First-principles data

orthorhombic As2MgP2Ru6 [Amm2], +2% (001) biaxial strain; LDA; density of states within about 0.4 eV of the Fermi level: 0.652 states/eV per atom
ZrCo6Ge4Si2 [P-6m2]; r2SCAN; density of states within about 0.4 eV of the Fermi level: 0.569 states/eV per atom
GeYGa3Te7 [P3m1]; rev-vdW-DF2; density of states within about 0.4 eV of the Fermi level: 0.379 states/eV per atom
rhombohedral Bi; PBEsol (remark: doubtful); density of states within about 0.4 eV of the Fermi level: 0.193 states/eV per atom